Calculated properties

## (0001)-oriented wurtzite Al₀.₆₇Sc₀.₃₃N between short-circuited titanium-terminated TiN(111) electrodes, 8 cation planes thick, ordered alloy with zigzag chains of the rarer cation, rock-salt TiN strained to fit the film, abrupt single-domain model, with 1 N added for each outermost cation at its top interface, polarized toward the top interface, at the interface that the polarization points away from
r2SCAN+rVV10 results
remark: not checked against measurements; the electrode is strained by up to 5.6%
Sc(film)–Ti(electrode) contacts per unit interface area: 14.5 per nm²
min. contact length (film Sc to electrode Ti): 2.69 Å
mean contact distance d(Sc_film–Ti_electrode): 3.18 Å